According to r2SCAN, ordered Mg$_{0.5}$Zn$_{0.5}$O [P-6m2] ((10-10) biaxial strain, ε$_∥$ = +3%, ε$_⊥$ = 0) has an average nearest-neighbour interatomic distance of 2.032 Å, a d$_{min}$(Mg–first shell) of 2.030 Å and a maximum first-shell bond length around magnesium of 2.202 Å.
According to PBEsol, the Mg-Rh-Pd-Zn compound MgRhPdZn [F-43m] has a mean atomic volume of 14.0 Å³ per atom.
According to BEEF-vdW, In$_2$Al$_2$PAs$_3$ [P-4m2] has a mean atomic volume of 25.9 Å³ per atom.
At the HSE06 level, the sodium calcium yttrium fluoride NaCaYF$_6$ [P3] shows a computed lowest direct band-gap energy E$_{dir}$ of 9.828 eV, a G$_{VRH}$ of 45.30 GPa, a Hill-averaged Young's modulus of 115.0 GPa, a C$_{11}$ of 138.3 GPa, a C$_{12}$ of 51.24 GPa and a C$_{13}$ of 55.10 GPa.
At the r2SCAN+rVV10 level, tantalum diphosphide [Immm] shows a mean atomic volume of 16.0 Å³ per atom.
According to r2SCAN, yttrium disilicide [I4/mmm] has an average DOS within approximately ±0.2 eV of the Fermi level of 0.317 states/eV per atom and an avg. Fermi velocity v$_F$ of 8.467 10⁵ m/s.
According to HSE06+D3, ZnAt$_2$ [P-3m1] has a lowest ω$_{opt}$(Γ) (< 0 if imaginary) of 34.73 1/cm.
At the LDA level, GeSc$_2$SeTe$_3$ [R3m] shows a mean atomic volume of 25.9 Å³ per atom.
At the PBEsol level, Pb6S5Se [C2/m] shows a mean atomic volume of 26.2 Å³ per atom.
At the LDA level, K2BeGeTe4 [I-4] shows a mean atomic volume of 30.9 Å³ per atom.
At the PBEsol level, BaZnOTe [P3m1] shows an orientationally averaged effective hole mass (harmonic average) of 0.278 m_0, a G$_{VRH}$ of 19.84 GPa, a Hill-averaged Young's modulus of 52.28 GPa, a C$_{11}$ of 94.07 GPa and a C$_{12}$ of 44.73 GPa.
According to LAK, Cd4Te3O [P-43m] (remark: doubtful: it includes the strain energy of another functional's geometry) has a heat of formation of -0.66 eV/atom.
According to AM05, the Zr-Co-Ag compound Zr$_2$Co$_2$Ag [Immm] (-0.75% (001) biaxial strain) has an average DOS within approximately ±0.2 eV of the Fermi level of 0.922 states/eV per atom, a spin polarisation of the electronic states near the Fermi level of -2.65 % and a highest spin moment of any atom of 0.219 μB.
At the MS2 level, the Y-Zn-Ga compound YZnGa [P6$_3$mc] (under 4 GPa) shows a mean atomic volume of 18.8 Å³ per atom.
According to r2SCAN, ScNbP2 [R-3m] (on the lattice of ScZrP2) has a lowest ω$_{opt}$(Γ) (< 0 if imaginary) of 127.4 1/cm.
According to PET-OMAD-S (machine-learned potential), TiSi4TaC6 [P3m1] (+2.4% biaxial strain in the (10-10) plane) has a strain energy per atom of 17.36 meV per atom and a mean biaxial stress (tension positive) of 9.849 GPa.
According to r2SCAN, HfZr3Ge4Sb4 [I4mm] has a heat of formation of -0.62 eV/atom.
According to PET-MAD-S 1.6 (machine-learned potential), TaNb$_5$As$_2$P$_4$ [P1] has a polycrystalline transverse sound velocity of 3.539 km/s and a Debye temperature from elastic constants of 460.2 K.
According to PBEsol, Cu2InScSe3S [P1] has a polycrystalline transverse sound velocity of 1.716 km/s and a Debye temperature from elastic constants of 203.6 K.
At the PBEsol level, the Ti-V-Au compound Ti$_2$V$_2$Au [I4/mmm] shows a mean atomic volume of 14.9 Å³ per atom.
At the PBEsol level, Al$_3$BPAsSb$_2$ [Amm2] shows a mean atomic volume of 22.6 Å³ per atom.
At the Hartree-Fock level, lithium orthoniobate [I4/mmm] shows a computed lowest direct band-gap energy E$_{dir}$ of 10.89 eV.
According to PBEsol, B$_2$PN [R3m] has a G$_{VRH}$ of 184.7 GPa, a Hill-averaged Young's modulus of 433.9 GPa, a C$_{11}$ of 438.6 GPa, a C$_{12}$ of 98.57 GPa, a C$_{13}$ of 82.43 GPa and a C$_{33}$ of 613.6 GPa.
At the r2SCAN+D3(BJ) level, K$_2$Rb$_2$SeTe [R3m] (remark: doubtful) shows an orientationally averaged effective hole mass (harmonic average) of 2.675 m_0.
According to PET-OMat-S (machine-learned potential), the cesium bromide CsBr$_2$ [C2/m] (remark: without LO-TO splitting) has a highest phonon wavenumber at q = 0 (without LO–TO splitting) of 215 1/cm.
At the DD-RSH-CAM level, wurtzite aluminum arsenide [P6$_3$mc] shows a computed lowest direct band-gap energy E$_{dir}$ of 2.539 eV. When AlAs (zincblende, F-43m) is measured, the smallest direct gap is 3.14 eV (300 K, transmission).
According to HSE06, Pb2MgSnSe4 [P2/m] has a heat of formation of -0.71 eV/atom.
According to PBEsol, the La-Sr-Pd-Ag compound LaSrPdAg [Amm2] has a ρ(300 K) of 29.9 micro-ohm cm.
According to r2SCAN+D3(BJ)+SOC, LiAlSiSe$_4$ [I-4] has a heat of formation of -0.92 eV/atom.
According to v2-sregTM, the Ca-Ga-Sn compound Ca$_4$GaSn [P4/mmm] has an average DOS within approximately ±0.2 eV of the Fermi level of 1.024 states/eV per atom.
At the PBEsol level, MgCd$_3$S$_3$Te [Pmn2$_1$] (using the MgHg$_3$S$_3$Te cell parameters) shows a computed lowest direct band-gap energy E$_{dir}$ of 1.305 eV.
At the CHGNet 0.3.0 (machine-learned potential) level, ordered Sn$_{0.125}$Si$_{0.875}$ [P3m1] (ε = -2.4% along [1-100], all other strain components zero) shows a strain energy per atom of 3.196 meV per atom and a tension-positive uniaxial stress of -2.187 GPa.